{"compound": "Ni6SnSb", "space_group": "P-6m2", "method": "DFT-PBEsol", "B0 [GPa]": 192}
{"compound": "TiSnPtS6", "space_group": "P3m1", "method": "r²SCAN+D3(BJ)", "lowest q = 0 optical phonon frequency ν_opt (minus sign if imaginary) [cm-1]": 23.35}
{"compound": "Ba4SeTe3", "space_group": "Pmmm", "system": "-2.4% biaxial strain in the (001) plane", "method": "SevenNet-l3i5 (machine-learned potential)", "mean atomic volume [Å3/atom]": 41.3}
{"compound": "La4CdNiO4", "space_group": "Cmmm", "method": "PET-OMat-S (machine-learned potential)", "Debye temperature from elastic wave velocities [K]": 224.8}
{"compound": "Hg2ZnSeTe2", "space_group": "Imm2", "system": "-1.2% uniaxial strain along [100]", "method": "DFT-r2SCAN", "mean atomic volume [Å3/atom]": 30.8}
{"compound": "SbSeCl", "space_group": "C2/m", "system": "+2% biaxial strain in the (100) plane", "method": "rVV10", "remark": "without LO-TO splitting", "highest Γ-point phonon frequency [cm-1]": 207}
{"compound": "Cd4SnGeO8", "space_group": "C2/m", "method": "HSE12", "mean atomic volume [Å3/atom]": 13.2}
{"compound": "Mg6ZnGa", "space_group": "Pm-3", "method": "N12-SX", "computed electronic band gap [eV]": 0.00}
{"compound": "HfRu2B2", "space_group": "I4/mmm", "method": "optB88-vdW", "lowest q = 0 optical phonon frequency ν_opt (minus sign if imaginary) [cm-1]": 117.1}
{"compound": "Ta2Nb2CN", "space_group": "P3m1", "system": "-1% biaxial strain in the (11-20) plane", "method": "AM05", "mean atomic volume [Å3/atom]": 13.3}
{"compound": "CaIn2Cl4", "space_group": "C2/m", "method": "r²SCAN+rVV10", "lowest q = 0 optical phonon frequency ν_opt (minus sign if imaginary) [cm-1]": 25.47}
{"compound": "Ga3Al2PAs4", "space_group": "R3m", "system": "-2.4% uniaxial strain along [11-20]", "method": "DFT-r2SCAN", "computed electronic band gap [eV]": 1.50}
{"compound": "Mg3ZnO4", "space_group": "P3m1", "system": "+1.5% biaxial strain in the (0001) plane, other dimensions held", "method": "DFT-HSE06", "computed electronic band gap [eV]": 3.77}
{"compound": "CdInAlSe3Te", "space_group": "P1", "system": "+2.4% uniaxial strain along [100]", "method": "DFT-PBEsol", "computed direct band gap [eV]": 1.166}
{"compound": "MgNi2Ga", "space_group": "P4/mmm", "system": "on the lattice of MgPt2Ga", "method": "BLYP", "D(E) averaged from about 0.2 eV below to about 0.2 eV above EF [states/eV per atom]": 0.575, "avg. Fermi velocity vF [10⁵ m/s]": 4.568, "maximum local spin moment [μ_B]": 0.000}
{"compound": "Sn2SiGe3", "space_group": "Cm", "method": "DFT-HSE06", "B0 [GPa]": 64}